Formula	Space group	Case	Method	Remark	Result
MoRhAl	Imm2, orthorhombic	on the lattice of MoRhCu	DFT-PBEsol	-	DOS near E_F (about ±0.2 eV) 0.612 states/eV per atom; average electron speed at the Fermi level 4.147 10⁵ m/s; Drude ħω_p (rms average over x, y and z) 5.082 eV; ρ_0λ averaged over transport directions 9.382 10⁻¹⁶ Ω m²
TaNbTi2C2	P3m1	-	HSEsol	-	DOS near E_F (about ±0.2 eV) 0.797 states/eV per atom
Sr2ThCu2S5	C2/m, monoclinic	-	MACE-MPA-0 (machine-learned potential)	-	bulk modulus B 44 GPa
Bi3S3Te2	I4/mmm, tetragonal	-	r²SCAN+D3(BJ)	-	DOS near E_F (about ±0.4 eV) 0.459 states/eV per atom
Ba2Sr2Ti2Se7S	P1, triclinic	-	MACE-MPA-0 (machine-learned potential)	-	bulk modulus B 22 GPa
HfFeS2	P-31m, trigonal	-	DFT (r2SCAN)	not the ground state	net magnetization 0.61 Bohr magnetons per atom
Sn4CdTe5	I4	on the lattice of Sn4GeTe5	DFT (LDA)	-	DOS near E_F (about ±0.2 eV) 0.136 states/eV per atom
BaPtGa3	I4mm, tetragonal	-	DFT (r2SCAN)	-	lowest optical phonon frequency at Γ (imaginary shown as negative) 74.77 cm^-1
KNaCdSnS4	I-4, tetragonal	-	DFT-PBEsol	-	elastic tensor component C33 20.85 GPa; elastic tensor component C44 12.17 GPa; highest Γ-point phonon frequency of the simulation cell 349.4 cm^-1; polycrystalline Poisson's ratio ν (Hill average) 0.333; v_L (polycrystal) 3.450 km/s; S-wave velocity of the polycrystalline material 1.728 km/s
InGa2AlSbP3	Pm	-	DFT-PBEsol	-	m_e* 0.12 m0
YTiHfIr2	I-4m2, tetragonal	-	HSE12	-	calculated electronic band gap 0.00 eV
Ta4InC2P	P-6m2, hexagonal	-	DFT-PBEsol	-	calculated electronic band gap 0.00 eV